Relaxed structures from a DFT study of these cases:
- a 2-atom In cluster on bare C54-TiSi2(001)
- a single In adatom on bare C54-TiSi2(001)
- a 3-atom In cluster on bare C54-TiSi2(001)
- a 4-atom In cluster on bare C54-TiSi2(001)
- a 5-atom In cluster on bare C54-TiSi2(001)
- a 6-atom In cluster on bare C54-TiSi2(001)

They can include metastable forms and reference structures, such as a clean host or a free molecule. Learned potentials proposed many of the starting structures, and made any amorphous part.

A slab (In4Si64Ti32), relaxed in r2SCAN+rVV10 with the first 48 atoms held:
100
Lattice="12.5473 0 0 -1.763 12.492 0 0 0 25" pbc="T T F"
Si 4.962 0.254 2
Ti 2.242 0.781 2
Si 12.07 1.307 2
Si 9.447 1.816 2
Ti 6.727 2.342 2
Si 4.008 2.869 2
Si 1.384 3.377 2
Ti 11.212 3.904 2
Si 8.493 4.43 2
Si 5.869 4.938 2
Ti 3.15 5.465 2
Si 0.43 5.992 2
Si 10.354 6.5 2
Ti 7.634 7.027 2
Si 4.915 7.553 2
Si 2.292 8.062 2
Ti -0.428 8.588 2
Si 9.4 9.115 2
Si 6.776 9.623 2
Ti 4.057 10.15 2
Si 1.338 10.676 2
Si -1.286 11.184 2
Ti 8.542 11.711 2
Si 5.822 12.238 2
Ti 0 0 4.127
Si 9.828 0.527 4.127
Si 7.204 1.035 4.127
Ti 4.485 1.562 4.127
Si 1.765 2.088 4.127
Si 11.689 2.596 4.127
Ti 8.97 3.123 4.127
Si 6.25 3.65 4.127
Si 3.627 4.158 4.127
Ti 0.907 4.684 4.127
Si 10.735 5.211 4.127
Si 8.111 5.719 4.127
Ti 5.392 6.246 4.127
Si 2.673 6.773 4.127
Si 0.049 7.281 4.127
Ti 9.877 7.807 4.127
Si 7.158 8.334 4.127
Si 4.534 8.842 4.127
Ti 1.814 9.369 4.127
Si -0.905 9.896 4.127
Si 9.019 10.404 4.127
Ti 6.299 10.93 4.127
Si 3.58 11.457 4.127
Si 0.956 11.965 4.127
Ti 2.711 3.126 6.244
Si 0.9 8.335 6.247
Ti 8.086 9.373 6.248
Si 2.712 10.453 6.244
Ti 4.492 12.484 6.221
Si 3.525 0.578 6.279
Si 0.906 1.092 6.273
Ti 10.756 1.552 6.294
Si 8.048 2.057 6.273
Si 5.435 2.551 6.298
Si -0.037 3.688 6.323
Si 9.896 4.153 6.326
Ti 7.184 4.657 6.336
Si 4.502 5.158 6.261
Si 1.869 5.668 6.272
Ti 11.661 6.254 6.282
Si 8.944 6.8 6.323
Si 6.325 7.265 6.274
Ti 3.613 7.82 6.315
Si 10.819 8.817 6.326
Si 5.356 9.948 6.276
Ti 0.026 10.951 6.323
Si 9.87 11.433 6.278
Si 7.238 11.93 6.27
Si 4.176 6.306 8.348
Ti 1.566 7.051 8.341
Si 11.232 0.131 8.369
Ti 8.502 0.678 8.407
Si 5.846 1.181 8.421
Si 3.13 1.9 8.432
Si 10.135 2.809 8.44
Ti 5.015 3.86 8.443
Si 2.269 4.383 8.431
Ti 9.566 5.572 8.446
Si 6.691 6.121 8.434
Ti 5.694 8.585 8.356
Si 3.083 9.362 8.357
Si 0.58 9.464 8.376
Ti 10.349 10.137 8.446
Si 7.529 10.627 8.369
Si 4.873 11.247 8.414
Ti 2.176 11.773 8.383
Si -0.522 12.427 8.377
Ti 0.371 2.38 8.467
Si 7.59 3.131 8.457
Si -0.222 5.103 8.482
Si 11.44 7.559 8.479
Si 8.357 8.163 8.47
In 11.287 3.838 10.633
In 9.929 8.062 10.64
In 7.662 4.749 10.676
In 9.777 5.686 12.377

A slab (In4Si64Ti32), relaxed in r2SCAN+rVV10 with the first 48 atoms held:
100
Lattice="12.5473 0 0 -1.763 12.492 0 0 0 25" pbc="T T F"
Si 4.962 0.254 2
Ti 2.242 0.781 2
Si 12.07 1.307 2
Si 9.447 1.816 2
Ti 6.727 2.342 2
Si 4.008 2.869 2
Si 1.384 3.377 2
Ti 11.212 3.904 2
Si 8.493 4.43 2
Si 5.869 4.938 2
Ti 3.15 5.465 2
Si 0.43 5.992 2
Si 10.354 6.5 2
Ti 7.634 7.027 2
Si 4.915 7.553 2
Si 2.292 8.062 2
Ti -0.428 8.588 2
Si 9.4 9.115 2
Si 6.776 9.623 2
Ti 4.057 10.15 2
Si 1.338 10.676 2
Si -1.286 11.184 2
Ti 8.542 11.711 2
Si 5.822 12.238 2
Ti 0 0 4.127
Si 9.828 0.527 4.127
Si 7.204 1.035 4.127
Ti 4.485 1.562 4.127
Si 1.765 2.088 4.127
Si 11.689 2.596 4.127
Ti 8.97 3.123 4.127
Si 6.25 3.65 4.127
Si 3.627 4.158 4.127
Ti 0.907 4.684 4.127
Si 10.735 5.211 4.127
Si 8.111 5.719 4.127
Ti 5.392 6.246 4.127
Si 2.673 6.773 4.127
Si 0.049 7.281 4.127
Ti 9.877 7.807 4.127
Si 7.158 8.334 4.127
Si 4.534 8.842 4.127
Ti 1.814 9.369 4.127
Si -0.905 9.896 4.127
Si 9.019 10.404 4.127
Ti 6.299 10.93 4.127
Si 3.58 11.457 4.127
Si 0.956 11.965 4.127
Si 8.062 2.034 6.242
Si 6.296 7.319 6.25
Ti 8.073 9.364 6.232
Ti 4.518 12.485 6.22
Si 3.519 0.558 6.288
Si 0.932 1.068 6.318
Ti 10.758 1.54 6.294
Si 5.438 2.541 6.288
Ti 2.711 3.131 6.284
Si -0.024 3.674 6.337
Si 9.897 4.128 6.314
Ti 7.187 4.684 6.336
Si 4.483 5.204 6.258
Si 1.857 5.707 6.29
Ti 11.65 6.255 6.262
Si 8.938 6.803 6.287
Ti 3.605 7.826 6.309
Si 0.892 8.317 6.251
Si 10.804 8.824 6.272
Si 5.346 9.938 6.278
Si 2.723 10.448 6.255
Ti 0.006 10.944 6.329
Si 9.848 11.437 6.256
Si 7.24 11.925 6.279
Si 7.738 3.135 8.35
Si 0.537 9.475 8.337
Si 11.201 0.086 8.37
Ti 8.541 0.707 8.404
Si 5.832 1.211 8.419
Si 3.326 1.868 8.436
Ti 5.088 3.912 8.41
Si 2.329 4.487 8.432
Ti 9.322 5.472 8.408
Si 6.653 6.228 8.37
Si 4.124 6.344 8.371
Ti 1.433 7.061 8.408
Si 11.113 7.564 8.389
Si 8.489 8.128 8.423
Ti 5.777 8.649 8.397
Si 3.091 9.296 8.359
Ti 10.334 10.113 8.392
Si 7.638 10.577 8.42
Si 4.918 11.258 8.4
Ti 2.195 11.721 8.418
Ti 0.487 2.424 8.507
Si 10.25 2.852 8.466
Si -0.469 5.099 8.465
Si -0.583 12.336 8.461
In 2.38 0.629 10.702
In 10.807 4.14 10.748
In 1.046 5.168 10.773
In 3.417 3.376 10.865

A slab (In4Si64Ti32), relaxed in r2SCAN+rVV10 with the first 48 atoms held:
100
Lattice="12.5473 0 0 -1.763 12.492 0 0 0 25" pbc="T T F"
Si 4.962 0.254 2
Ti 2.242 0.781 2
Si 12.07 1.307 2
Si 9.447 1.816 2
Ti 6.727 2.342 2
Si 4.008 2.869 2
Si 1.384 3.377 2
Ti 11.212 3.904 2
Si 8.493 4.43 2
Si 5.869 4.938 2
Ti 3.15 5.465 2
Si 0.43 5.992 2
Si 10.354 6.5 2
Ti 7.634 7.027 2
Si 4.915 7.553 2
Si 2.292 8.062 2
Ti -0.428 8.588 2
Si 9.4 9.115 2
Si 6.776 9.623 2
Ti 4.057 10.15 2
Si 1.338 10.676 2
Si -1.286 11.184 2
Ti 8.542 11.711 2
Si 5.822 12.238 2
Ti 0 0 4.127
Si 9.828 0.527 4.127
Si 7.204 1.035 4.127
Ti 4.485 1.562 4.127
Si 1.765 2.088 4.127
Si 11.689 2.596 4.127
Ti 8.97 3.123 4.127
Si 6.25 3.65 4.127
Si 3.627 4.158 4.127
Ti 0.907 4.684 4.127
Si 10.735 5.211 4.127
Si 8.111 5.719 4.127
Ti 5.392 6.246 4.127
Si 2.673 6.773 4.127
Si 0.049 7.281 4.127
Ti 9.877 7.807 4.127
Si 7.158 8.334 4.127
Si 4.534 8.842 4.127
Ti 1.814 9.369 4.127
Si -0.905 9.896 4.127
Si 9.019 10.404 4.127
Ti 6.299 10.93 4.127
Si 3.58 11.457 4.127
Si 0.956 11.965 4.127
Ti 6.274 0 6.221
Si 8.065 2.025 6.242
Si 4.499 5.181 6.24
Si 6.285 7.311 6.24
Si 2.719 10.467 6.242
Si 3.534 0.577 6.266
Si 0.912 1.078 6.265
Ti 10.756 1.538 6.316
Si 5.434 2.543 6.271
Ti 2.714 3.128 6.253
Si -0.036 3.672 6.315
Si 9.89 4.138 6.302
Ti 7.185 4.669 6.338
Si 1.849 5.663 6.317
Ti -0.882 6.246 6.276
Si 8.935 6.829 6.317
Ti 3.599 7.823 6.338
Si 0.894 8.354 6.302
Si 10.82 8.82 6.315
Ti 8.07 9.364 6.253
Si 5.35 9.949 6.271
Ti 0.028 10.954 6.316
Si 9.872 11.414 6.265
Si 7.25 11.915 6.267
Si 11.269 0.073 8.356
Ti 8.568 0.691 8.389
Si 5.875 1.225 8.413
Si 3.234 1.896 8.399
Si 7.738 3.104 8.357
Ti 5.082 3.877 8.357
Si -0.416 4.994 8.426
Ti 9.312 5.454 8.379
Si 4.134 6.247 8.364
Si 6.649 6.245 8.364
Ti 1.471 7.038 8.379
Si 11.199 7.498 8.425
Ti 5.702 8.615 8.357
Si 3.046 9.387 8.357
Si 7.55 10.595 8.399
Si 4.908 11.267 8.413
Ti 2.216 11.801 8.389
Si -0.485 12.419 8.356
Ti 0.404 2.363 8.459
Si 10.222 2.912 8.49
Si 2.36 4.314 8.543
Si 8.423 8.177 8.543
Si 0.561 9.58 8.49
Ti 10.38 10.129 8.458
In 10.861 4.124 10.802
In 1.087 5.21 10.819
In 9.697 7.282 10.819
In -0.078 8.368 10.802

A slab (In4Si64Ti32, net moment 0.3 μB), relaxed in r2SCAN+rVV10 with the first 48 atoms held:
100
Lattice="12.5473 0 0 -1.763 12.492 0 0 0 25" pbc="T T F"
Si 4.962 0.254 2
Ti 2.242 0.781 2
Si 12.07 1.307 2
Si 9.447 1.816 2
Ti 6.727 2.342 2
Si 4.008 2.869 2
Si 1.384 3.377 2
Ti 11.212 3.904 2
Si 8.493 4.43 2
Si 5.869 4.938 2
Ti 3.15 5.465 2
Si 0.43 5.992 2
Si 10.354 6.5 2
Ti 7.634 7.027 2
Si 4.915 7.553 2
Si 2.292 8.062 2
Ti -0.428 8.588 2
Si 9.4 9.115 2
Si 6.776 9.623 2
Ti 4.057 10.15 2
Si 1.338 10.676 2
Si -1.286 11.184 2
Ti 8.542 11.711 2
Si 5.822 12.238 2
Ti 0 0 4.127
Si 9.828 0.527 4.127
Si 7.204 1.035 4.127
Ti 4.485 1.562 4.127
Si 1.765 2.088 4.127
Si 11.689 2.596 4.127
Ti 8.97 3.123 4.127
Si 6.25 3.65 4.127
Si 3.627 4.158 4.127
Ti 0.907 4.684 4.127
Si 10.735 5.211 4.127
Si 8.111 5.719 4.127
Ti 5.392 6.246 4.127
Si 2.673 6.773 4.127
Si 0.049 7.281 4.127
Ti 9.877 7.807 4.127
Si 7.158 8.334 4.127
Si 4.534 8.842 4.127
Ti 1.814 9.369 4.127
Si -0.905 9.896 4.127
Si 9.019 10.404 4.127
Ti 6.299 10.93 4.127
Si 3.58 11.457 4.127
Si 0.956 11.965 4.127
Ti 2.71 3.128 6.239
Si 0.902 8.32 6.24
Si 2.705 10.456 6.245
Ti 4.491 12.483 6.216
Si 3.526 0.58 6.28
Si 0.903 1.092 6.273
Ti 10.753 1.549 6.308
Si 8.03 2.056 6.261
Si 5.433 2.552 6.306
Si -0.04 3.699 6.321
Si 9.899 4.166 6.302
Ti 7.183 4.663 6.328
Si 4.503 5.159 6.269
Si 1.877 5.672 6.276
Ti -0.881 6.252 6.28
Si 8.934 6.814 6.327
Si 6.322 7.267 6.267
Ti 3.616 7.822 6.321
Si 10.828 8.801 6.329
Ti 8.09 9.37 6.253
Si 5.361 9.95 6.273
Ti 0.026 10.944 6.336
Si 9.878 11.418 6.268
Si 7.24 11.927 6.262
Ti 5.688 8.577 8.348
Si 11.246 0.083 8.358
Ti 8.524 0.699 8.388
Si 5.881 1.177 8.422
Si 3.104 1.915 8.44
Si 10.135 2.882 8.412
Si 7.628 3.158 8.435
Si 2.273 4.374 8.426
Ti 9.428 5.501 8.449
Si 6.714 6.132 8.444
Si 4.194 6.315 8.358
Ti 1.549 7.043 8.369
Si 0.571 9.431 8.352
Si 3.08 9.373 8.366
Si 7.506 10.631 8.372
Si 4.889 11.264 8.415
Ti 2.188 11.784 8.382
Si -0.519 12.447 8.387
Ti 0.351 2.382 8.467
Ti 5.01 3.845 8.467
Si -0.249 5.103 8.5
Si 11.369 7.517 8.505
Si 8.366 8.156 8.488
Ti 10.364 10.124 8.45
In 11.348 3.733 10.67
In 9.944 8.322 10.729
In 6.7 4.51 10.785
In 9.227 5.628 11.371

A slab (In4Si64Ti32), relaxed in r2SCAN+rVV10 with the first 48 atoms held:
100
Lattice="12.5473 0 0 -1.763 12.492 0 0 0 25" pbc="T T F"
Si 4.962 0.254 2
Ti 2.242 0.781 2
Si 12.07 1.307 2
Si 9.447 1.816 2
Ti 6.727 2.342 2
Si 4.008 2.869 2
Si 1.384 3.377 2
Ti 11.212 3.904 2
Si 8.493 4.43 2
Si 5.869 4.938 2
Ti 3.15 5.465 2
Si 0.43 5.992 2
Si 10.354 6.5 2
Ti 7.634 7.027 2
Si 4.915 7.553 2
Si 2.292 8.062 2
Ti -0.428 8.588 2
Si 9.4 9.115 2
Si 6.776 9.623 2
Ti 4.057 10.15 2
Si 1.338 10.676 2
Si -1.286 11.184 2
Ti 8.542 11.711 2
Si 5.822 12.238 2
Ti 0 0 4.127
Si 9.828 0.527 4.127
Si 7.204 1.035 4.127
Ti 4.485 1.562 4.127
Si 1.765 2.088 4.127
Si 11.689 2.596 4.127
Ti 8.97 3.123 4.127
Si 6.25 3.65 4.127
Si 3.627 4.158 4.127
Ti 0.907 4.684 4.127
Si 10.735 5.211 4.127
Si 8.111 5.719 4.127
Ti 5.392 6.246 4.127
Si 2.673 6.773 4.127
Si 0.049 7.281 4.127
Ti 9.877 7.807 4.127
Si 7.158 8.334 4.127
Si 4.534 8.842 4.127
Ti 1.814 9.369 4.127
Si -0.905 9.896 4.127
Si 9.019 10.404 4.127
Ti 6.299 10.93 4.127
Si 3.58 11.457 4.127
Si 0.956 11.965 4.127
Ti 7.177 4.709 6.225
Si 8.952 6.759 6.234
Ti 3.589 7.8 6.229
Si 10.818 8.825 6.236
Si 9.857 11.445 6.231
Si 3.582 0.539 6.325
Si 0.943 0.982 6.303
Ti 10.756 1.555 6.319
Si 8.03 2.144 6.299
Si 5.405 2.628 6.274
Ti 2.684 3.136 6.296
Si -0.021 3.646 6.259
Si 9.897 4.172 6.25
Si 4.444 5.238 6.282
Si 1.833 5.727 6.26
Ti -0.877 6.239 6.293
Si 6.323 7.264 6.285
Si 0.881 8.332 6.268
Ti 8.088 9.363 6.317
Si 5.37 9.889 6.301
Si 2.761 10.367 6.307
Ti 0.041 10.911 6.269
Si 7.188 11.965 6.297
Ti 6.282 0.003 6.36
Si 8.606 7.909 8.318
Ti 10.33 10.106 8.347
Si 11.358 0.067 8.352
Ti 8.589 0.835 8.431
Si 5.987 1.584 8.448
Si 3.103 1.82 8.431
Ti 0.402 2.322 8.381
Si 10.196 3.018 8.362
Si 7.631 3.491 8.407
Ti 4.922 3.976 8.433
Si 2.161 4.533 8.36
Si -0.402 4.809 8.38
Ti 9.447 5.485 8.399
Si 6.733 5.951 8.404
Si 4.086 6.56 8.396
Ti 1.333 7.024 8.406
Si 11.177 7.66 8.354
Ti 5.903 8.545 8.44
Si 3.146 9.004 8.425
Si 0.548 9.571 8.372
Si 7.678 10.833 8.407
Si 4.752 10.874 8.516
Ti 2.232 11.7 8.477
Si -0.468 12.125 8.47
In 6.463 0.093 10.643
In 1.804 0.923 10.744
In 4.511 2.211 10.821
In 6.428 10.351 10.783

A slab (In4Si64Ti32), relaxed in r2SCAN+rVV10 with the first 48 atoms held:
100
Lattice="12.5473 0 0 -1.763 12.492 0 0 0 25" pbc="T T F"
Si 4.962 0.254 2
Ti 2.242 0.781 2
Si 12.07 1.307 2
Si 9.447 1.816 2
Ti 6.727 2.342 2
Si 4.008 2.869 2
Si 1.384 3.377 2
Ti 11.212 3.904 2
Si 8.493 4.43 2
Si 5.869 4.938 2
Ti 3.15 5.465 2
Si 0.43 5.992 2
Si 10.354 6.5 2
Ti 7.634 7.027 2
Si 4.915 7.553 2
Si 2.292 8.062 2
Ti -0.428 8.588 2
Si 9.4 9.115 2
Si 6.776 9.623 2
Ti 4.057 10.15 2
Si 1.338 10.676 2
Si -1.286 11.184 2
Ti 8.542 11.711 2
Si 5.822 12.238 2
Ti 0 0 4.127
Si 9.828 0.527 4.127
Si 7.204 1.035 4.127
Ti 4.485 1.562 4.127
Si 1.765 2.088 4.127
Si 11.689 2.596 4.127
Ti 8.97 3.123 4.127
Si 6.25 3.65 4.127
Si 3.627 4.158 4.127
Ti 0.907 4.684 4.127
Si 10.735 5.211 4.127
Si 8.111 5.719 4.127
Ti 5.392 6.246 4.127
Si 2.673 6.773 4.127
Si 0.049 7.281 4.127
Ti 9.877 7.807 4.127
Si 7.158 8.334 4.127
Si 4.534 8.842 4.127
Ti 1.814 9.369 4.127
Si -0.905 9.896 4.127
Si 9.019 10.404 4.127
Ti 6.299 10.93 4.127
Si 3.58 11.457 4.127
Si 0.956 11.965 4.127
Si 0.887 8.334 6.249
Ti 8.079 9.367 6.23
Si 2.727 10.449 6.241
Ti 4.509 12.486 6.228
Si 3.524 0.565 6.277
Si 0.923 1.039 6.295
Si 8.059 2.046 6.266
Si 5.403 2.539 6.303
Ti 2.701 3.136 6.332
Si -0.049 3.692 6.319
Si 9.896 4.174 6.305
Ti 7.168 4.688 6.316
Si 4.495 5.202 6.262
Si 1.838 5.709 6.264
Ti -0.883 6.256 6.259
Si 8.94 6.809 6.287
Si 6.292 7.319 6.259
Ti 3.602 7.832 6.309
Si 10.83 8.808 6.268
Si 5.361 9.954 6.288
Ti 0.02 10.918 6.266
Si 9.858 11.421 6.26
Si 7.257 11.916 6.309
Ti 10.771 1.546 6.364
Si 3.109 9.345 8.346
Si 0.57 9.516 8.345
Si 11.293 0.017 8.439
Ti 0.217 2.287 8.438
Si 7.574 3.156 8.357
Ti 4.965 3.854 8.394
Si -0.199 5.107 8.443
Ti 9.347 5.522 8.415
Si 6.693 6.204 8.375
Si 4.186 6.366 8.372
Ti 1.527 7.093 8.357
Si 11.168 7.535 8.38
Ti 5.782 8.655 8.39
Ti 10.406 10.087 8.397
Si 7.721 10.565 8.447
Si 4.88 11.28 8.442
Ti 2.187 11.744 8.397
Si -0.486 12.284 8.365
Ti 8.522 0.696 8.453
Si 5.832 1.148 8.453
Si 3.055 1.758 8.464
Si 10.012 2.973 8.479
Si 2.382 4.601 8.48
Si 8.488 8.194 8.459
In 11.144 4.298 10.646
In 10.387 1.284 10.702
In 1.959 3.134 10.684
In -0.11 2.276 12.478

A slab (In4Si64Ti32), relaxed in r2SCAN+rVV10 with the first 48 atoms held:
100
Lattice="12.5473 0 0 -1.763 12.492 0 0 0 25" pbc="T T F"
Si 4.962 0.254 2
Ti 2.242 0.781 2
Si 12.07 1.307 2
Si 9.447 1.816 2
Ti 6.727 2.342 2
Si 4.008 2.869 2
Si 1.384 3.377 2
Ti 11.212 3.904 2
Si 8.493 4.43 2
Si 5.869 4.938 2
Ti 3.15 5.465 2
Si 0.43 5.992 2
Si 10.354 6.5 2
Ti 7.634 7.027 2
Si 4.915 7.553 2
Si 2.292 8.062 2
Ti -0.428 8.588 2
Si 9.4 9.115 2
Si 6.776 9.623 2
Ti 4.057 10.15 2
Si 1.338 10.676 2
Si -1.286 11.184 2
Ti 8.542 11.711 2
Si 5.822 12.238 2
Ti 0 0 4.127
Si 9.828 0.527 4.127
Si 7.204 1.035 4.127
Ti 4.485 1.562 4.127
Si 1.765 2.088 4.127
Si 11.689 2.596 4.127
Ti 8.97 3.123 4.127
Si 6.25 3.65 4.127
Si 3.627 4.158 4.127
Ti 0.907 4.684 4.127
Si 10.735 5.211 4.127
Si 8.111 5.719 4.127
Ti 5.392 6.246 4.127
Si 2.673 6.773 4.127
Si 0.049 7.281 4.127
Ti 9.877 7.807 4.127
Si 7.158 8.334 4.127
Si 4.534 8.842 4.127
Ti 1.814 9.369 4.127
Si -0.905 9.896 4.127
Si 9.019 10.404 4.127
Ti 6.299 10.93 4.127
Si 3.58 11.457 4.127
Si 0.956 11.965 4.127
Ti 2.699 3.136 6.231
Si 9.902 4.169 6.246
Ti -0.875 6.248 6.232
Si 2.712 10.421 6.245
Ti 6.266 0.001 6.266
Si 3.542 0.59 6.272
Si 0.916 1.091 6.251
Ti 10.761 1.576 6.303
Si 8.065 2.041 6.266
Si 5.431 2.561 6.262
Si -0.033 3.699 6.277
Ti 7.192 4.672 6.329
Si 4.487 5.174 6.25
Si 1.864 5.675 6.28
Si 8.943 6.784 6.273
Si 6.311 7.297 6.275
Ti 3.602 7.798 6.334
Si 0.903 8.302 6.254
Si 10.818 8.8 6.311
Ti 8.095 9.359 6.306
Si 5.356 9.936 6.316
Ti 0.022 10.944 6.339
Si 9.852 11.452 6.297
Si 7.242 11.92 6.317
Si 10.247 3.012 8.337
Si 1.307 0.016 8.385
Si 11.403 0.27 8.402
Ti 8.549 0.737 8.424
Si 5.702 1.287 8.373
Si 3.113 1.936 8.433
Ti 0.451 2.458 8.395
Si 7.72 3.175 8.387
Ti 5.024 3.857 8.389
Si 2.326 4.356 8.429
Si -0.43 5.056 8.419
Ti 9.372 5.453 8.388
Si 6.688 6.152 8.385
Si 4.152 6.278 8.37
Ti 1.451 6.983 8.385
Ti 5.75 8.584 8.418
Si 3.027 9.32 8.379
Si 0.52 9.397 8.377
Ti 10.402 10.142 8.434
Ti 2.111 11.73 8.355
Si 11.209 7.418 8.453
Si 8.588 8.026 8.475
Si 7.651 10.51 8.515
Si 4.756 11.243 8.457
In 5.897 10.81 10.726
In 8.719 11.977 10.669
In 8.38 8.928 11.016
In 7.644 10.723 13.322

A slab (In4Si64Ti32), relaxed in r2SCAN+rVV10 with the first 48 atoms held:
100
Lattice="12.5473 0 0 -1.763 12.492 0 0 0 25" pbc="T T F"
Si 4.962 0.254 2
Ti 2.242 0.781 2
Si 12.07 1.307 2
Si 9.447 1.816 2
Ti 6.727 2.342 2
Si 4.008 2.869 2
Si 1.384 3.377 2
Ti 11.212 3.904 2
Si 8.493 4.43 2
Si 5.869 4.938 2
Ti 3.15 5.465 2
Si 0.43 5.992 2
Si 10.354 6.5 2
Ti 7.634 7.027 2
Si 4.915 7.553 2
Si 2.292 8.062 2
Ti -0.428 8.588 2
Si 9.4 9.115 2
Si 6.776 9.623 2
Ti 4.057 10.15 2
Si 1.338 10.676 2
Si -1.286 11.184 2
Ti 8.542 11.711 2
Si 5.822 12.238 2
Ti 0 0 4.127
Si 9.828 0.527 4.127
Si 7.204 1.035 4.127
Ti 4.485 1.562 4.127
Si 1.765 2.088 4.127
Si 11.689 2.596 4.127
Ti 8.97 3.123 4.127
Si 6.25 3.65 4.127
Si 3.627 4.158 4.127
Ti 0.907 4.684 4.127
Si 10.735 5.211 4.127
Si 8.111 5.719 4.127
Ti 5.392 6.246 4.127
Si 2.673 6.773 4.127
Si 0.049 7.281 4.127
Ti 9.877 7.807 4.127
Si 7.158 8.334 4.127
Si 4.534 8.842 4.127
Ti 1.814 9.369 4.127
Si -0.905 9.896 4.127
Si 9.019 10.404 4.127
Ti 6.299 10.93 4.127
Si 3.58 11.457 4.127
Si 0.956 11.965 4.127
Ti 2.683 3.126 6.234
Ti -0.868 6.246 6.232
Si 0.913 8.282 6.246
Ti 8.093 9.364 6.234
Si 3.515 0.577 6.273
Si 0.888 1.066 6.253
Ti 10.753 1.565 6.318
Si 8.036 2.094 6.331
Si 5.46 2.58 6.301
Si -0.042 3.703 6.275
Si 9.881 4.209 6.279
Ti 7.181 4.692 6.331
Si 4.47 5.174 6.27
Si 1.868 5.667 6.282
Si 8.923 6.806 6.309
Si 6.329 7.281 6.265
Ti 3.616 7.802 6.328
Si 10.815 8.782 6.3
Si 5.353 9.924 6.258
Si 2.72 10.422 6.254
Ti 0.028 10.914 6.333
Si 9.884 11.432 6.259
Si 7.226 11.945 6.291
Ti 4.494 12.49 6.293
Si 11.266 0.071 8.359
Ti 8.6 0.75 8.433
Si 5.473 1.206 8.442
Ti 0.425 2.395 8.389
Si 10.395 3.058 8.372
Si 2.282 4.335 8.432
Si -0.434 5.034 8.43
Si 4.177 6.342 8.368
Ti 1.446 6.959 8.392
Si 8.456 8.168 8.442
Ti 5.758 8.599 8.367
Si 3.049 9.302 8.38
Si 0.512 9.351 8.368
Ti 10.385 10.101 8.393
Si 5.09 11.146 8.369
Ti 2.059 11.691 8.35
Si -0.545 12.436 8.375
Si 3.064 1.949 8.471
Si 7.766 3.39 8.496
Ti 5.001 3.882 8.45
Ti 9.404 5.534 8.475
Si 6.728 6.137 8.47
Si 11.285 7.44 8.455
Si 7.663 10.552 8.461
In 6.651 1.942 10.615
In 9.513 2.988 10.84
In 7.121 4.997 10.878
In 7.452 3.305 13.279

A slab (In4Si64Ti32), relaxed in RPBE with the first 48 atoms held:
100
Lattice="12.5473 0 0 -1.763 12.492 0 0 0 25" pbc="T T F"
Si 4.962 0.254 2
Ti 2.242 0.781 2
Si 12.07 1.307 2
Si 9.447 1.816 2
Ti 6.727 2.342 2
Si 4.008 2.869 2
Si 1.384 3.377 2
Ti 11.212 3.904 2
Si 8.493 4.43 2
Si 5.869 4.938 2
Ti 3.15 5.465 2
Si 0.43 5.992 2
Si 10.354 6.5 2
Ti 7.634 7.027 2
Si 4.915 7.553 2
Si 2.292 8.062 2
Ti -0.428 8.588 2
Si 9.4 9.115 2
Si 6.776 9.623 2
Ti 4.057 10.15 2
Si 1.338 10.676 2
Si -1.286 11.184 2
Ti 8.542 11.711 2
Si 5.822 12.238 2
Ti 0 0 4.127
Si 9.828 0.527 4.127
Si 7.204 1.035 4.127
Ti 4.485 1.562 4.127
Si 1.765 2.088 4.127
Si 11.689 2.596 4.127
Ti 8.97 3.123 4.127
Si 6.25 3.65 4.127
Si 3.627 4.158 4.127
Ti 0.907 4.684 4.127
Si 10.735 5.211 4.127
Si 8.111 5.719 4.127
Ti 5.392 6.246 4.127
Si 2.673 6.773 4.127
Si 0.049 7.281 4.127
Ti 9.877 7.807 4.127
Si 7.158 8.334 4.127
Si 4.534 8.842 4.127
Ti 1.814 9.369 4.127
Si -0.905 9.896 4.127
Si 9.019 10.404 4.127
Ti 6.299 10.93 4.127
Si 3.58 11.457 4.127
Si 0.956 11.965 4.127
Si 3.529 0.557 6.335
Ti 10.761 1.544 6.315
Si 8.05 2.049 6.286
Si 5.435 2.558 6.323
Ti 2.706 3.131 6.337
Si 4.47 5.213 6.3
Si 1.854 5.704 6.341
Ti 11.653 6.246 6.309
Si 8.938 6.793 6.317
Si 6.306 7.307 6.289
Ti 3.605 7.821 6.318
Si 0.883 8.325 6.294
Si 10.805 8.825 6.317
Ti 8.08 9.363 6.276
Si 5.354 9.925 6.309
Si 2.733 10.429 6.297
Ti 0.013 10.942 6.335
Si 9.844 11.451 6.307
Si 7.245 11.934 6.311
Ti 4.516 12.485 6.266
Si 0.937 1.054 6.355
Si -0.028 3.67 6.376
Si 9.903 4.123 6.351
Ti 7.186 4.681 6.351
Si 7.748 3.182 8.423
Si 6.645 6.183 8.429
Si 4.088 6.387 8.439
Si 3.104 9.232 8.428
Si 0.522 9.527 8.405
Si 4.95 11.218 8.449
Si 11.233 0.166 8.453
Ti 8.533 0.714 8.479
Si 5.826 1.262 8.471
Si 3.272 1.866 8.546
Si 10.283 2.808 8.546
Ti 5.075 3.92 8.486
Si 2.306 4.472 8.543
Ti 9.322 5.463 8.479
Ti 1.403 7.065 8.492
Si 11.133 7.555 8.47
Si 8.5 8.085 8.477
Ti 5.789 8.632 8.474
Ti 10.315 10.118 8.477
Si 7.617 10.616 8.469
Ti 2.239 11.711 8.494
Si -0.507 12.284 8.523
Ti 0.481 2.397 8.576
Si -0.487 5.06 8.566
In 2.396 0.552 10.906
In 10.736 4.074 10.947
In 1.029 5.22 10.965
In 3.481 3.388 11.077
